DFT results

| formula | space group | case | theory | remark | result |
|---|---|---|---|---|---|
| orthorhombic iridium gallium germanide Ir<sub>2</sub>Ga<sub>2</sub>Ge | Pbcn | H in an interstitial position (H<sub>i</sub>) | r²SCAN | - | E<sub>b</sub> of one added H atom -0.75 eV; relaxation volume of one H interstitial 3.6 Å³; change in total magnetization of the cell upon insertion of one H atom 0.00 μ_B |
| rhombohedral ordered Zr<sub>0.5</sub>Ti<sub>0.5</sub>N | R-3m | H in an interstitial position (H<sub>i</sub>) | r²SCAN | - | E<sub>b</sub> of one added H atom -1.69 eV; relaxation volume of one H interstitial 2.8 Å³; change in total magnetization of the cell upon insertion of one H atom 0.00 μ_B |
| MAB phase AlB<sub>2</sub>Mo<sub>2</sub> | Cmmm | H in an interstitial position (H<sub>i</sub>) | DFT-LDA | - | E<sub>b</sub> of one added H atom 0.00 eV; relaxation volume of one H interstitial 2.5 Å³; change in total magnetization of the cell upon insertion of one H atom 0.00 μ_B |
| hexagonal ErMgNi intermetallic | P-62m | H in an interstitial position (H<sub>i</sub>) | r²SCAN | 4f moments left out | E<sub>b</sub> of one added H atom 0.74 eV; relaxation volume of one H interstitial 2.2 Å³; change in total magnetization of the cell upon insertion of one H atom 0.00 μ_B |
| PdAs2 | Pa-3 | interstitial H | r²SCAN+rVV10 | - | E<sub>b</sub> of one added H atom -0.95 eV; relaxation volume of one H interstitial 8.3 Å³; change in total magnetization of the cell upon insertion of one H atom 0.00 μ_B |
| rhombohedral ordered Ta<sub>0.8</sub>Nb<sub>0.2</sub>C | R-3m | H in an interstitial position (H<sub>i</sub>) | r²SCAN | - | E<sub>b</sub> of one added H atom -1.00 eV; relaxation volume of one H interstitial 2.2 Å³; change in total magnetization of the cell upon insertion of one H atom 0.00 μ_B |
| orthorhombic Ba<sub>6</sub>Mg<sub>20</sub>In<sub>3</sub> intermetallic | Imm2 | H in an interstitial position (H<sub>i</sub>) | r²SCAN | - | E<sub>b</sub> of one added H atom 0.93 eV; relaxation volume of one H interstitial -10.3 Å³; change in total magnetization of the cell upon insertion of one H atom -0.93 μ_B |
| orthorhombic Ge<sub>6</sub>Mo<sub>5</sub>Si<sub>6</sub>Tc | Cmm2 | H in an interstitial position (H<sub>i</sub>) | r²SCAN | - | E<sub>b</sub> of one added H atom -1.13 eV; relaxation volume of one H interstitial 3.9 Å³; change in total magnetization of the cell upon insertion of one H atom 1.23 μ_B |
| Li3Au28Zn18In7 | R3 | interstitial H | r²SCAN | - | E<sub>b</sub> of one added H atom -0.63 eV; relaxation volume of one H interstitial 7.9 Å³; change in total magnetization of the cell upon insertion of one H atom 0.00 μ_B |
| MgZn3Al4B4O16 | Pm | interstitial H | r²SCAN | - | E<sub>b</sub> of one added H atom -3.03 eV; relaxation volume of one H interstitial 3.5 Å³; change in total magnetization of the cell upon insertion of one H atom 1 μ_B |
| tetragonal nickel gallium silicide Ni<sub>2</sub>GaSi<sub>3</sub> | P4<sub>2</sub>/mcm | H in an interstitial position (H<sub>i</sub>) | r²SCAN | in a cell of 12 atoms | E<sub>b</sub> of one added H atom -1.35 eV; relaxation volume of one H interstitial 4.3 Å³ |
| tetragonal cobalt nickel silicide CoNi<sub>3</sub>Si<sub>8</sub> | I4/mmm | H in an interstitial position (H<sub>i</sub>) | r²SCAN | in a cell of 12 atoms | E<sub>b</sub> of one added H atom -1.57 eV; relaxation volume of one H interstitial 4.2 Å³ |
| TiNiSi-type LaPtSn | Pnma | interstitial H | r²SCAN | - | E<sub>b</sub> of one added H atom 0.40 eV; relaxation volume of one H interstitial 2.2 Å³; change in total magnetization of the cell upon insertion of one H atom 0.00 μ_B |
| Sc6Ti20WC26 | R-3m | interstitial H | r²SCAN | - | E<sub>b</sub> of one added H atom 1.23 eV; relaxation volume of one H interstitial -0.1 Å³; change in total magnetization of the cell upon insertion of one H atom 0.00 μ_B |
| rhombohedral HfTa<sub>2</sub>Co<sub>9</sub> intermetallic | R-3m | H in an interstitial position (H<sub>i</sub>) | r²SCAN | - | E<sub>b</sub> of one added H atom 0.20 eV; relaxation volume of one H interstitial 0.5 Å³; change in total magnetization of the cell upon insertion of one H atom -0.93 μ_B; net magnetic moment reduction caused by one added H atom 0.93 μ_B |
| ScMg3 | I-43m | interstitial H | BEEF-vdW | in a cell of 16 atoms | E<sub>b</sub> of one added H atom 0.85 eV; relaxation volume of one H interstitial 1.6 Å³ |
| Fe3Sn | R-3m | interstitial H | r²SCAN | in a cell of 16 atoms | E<sub>b</sub> of one added H atom 0.06 eV; relaxation volume of one H interstitial 1.5 Å³ |
| γ-Nb4N3 | I4/mmm | interstitial H | r²SCAN | in a cell of 14 atoms | E<sub>b</sub> of one added H atom 0.38 eV; relaxation volume of one H interstitial 0.6 Å³ |
| orthorhombic MgSb<sub>4</sub>Sc<sub>4</sub>Te | Immm | H in an interstitial position (H<sub>i</sub>) | r²SCAN+rVV10 | - | E<sub>b</sub> of one added H atom -0.82 eV; relaxation volume of one H interstitial 1.8 Å³; change in total magnetization of the cell upon insertion of one H atom 0.00 μ_B |
| tetragonal scandium copper silicide ScCu<sub>2</sub>Si<sub>2</sub> | I4/mmm | H in an interstitial position (H<sub>i</sub>) | r²SCAN | - | E<sub>b</sub> of one added H atom -0.90 eV; relaxation volume of one H interstitial 2.4 Å³; change in total magnetization of the cell upon insertion of one H atom 0.00 μ_B |
| Zr3Ni3InSb2 | Imm2 | interstitial H | r²SCAN | - | E<sub>b</sub> of one added H atom -0.37 eV; relaxation volume of one H interstitial 1.8 Å³; change in total magnetization of the cell upon insertion of one H atom 0.00 μ_B |
| monoclinic scandium vanadium carbide Sc<sub>6</sub>V<sub>24</sub>C<sub>25</sub> | C2/m | H in an interstitial position (H<sub>i</sub>) | r²SCAN | - | E<sub>b</sub> of one added H atom 1.32 eV; relaxation volume of one H interstitial 0.5 Å³; change in total magnetization of the cell upon insertion of one H atom 0.00 μ_B |
| cubic C<sub>3</sub>NTa<sub>4</sub> | Pm-3m | H in an interstitial position (H<sub>i</sub>) | r²SCAN | - | E<sub>b</sub> of one added H atom -2.19 eV; relaxation volume of one H interstitial 4.2 Å³; change in total magnetization of the cell upon insertion of one H atom 0.00 μ_B |
| MgHf5N6 | C2/m | interstitial H | r²SCAN | - | E<sub>b</sub> of one added H atom -1.50 eV; relaxation volume of one H interstitial 2.9 Å³; change in total magnetization of the cell upon insertion of one H atom 0.00 μ_B |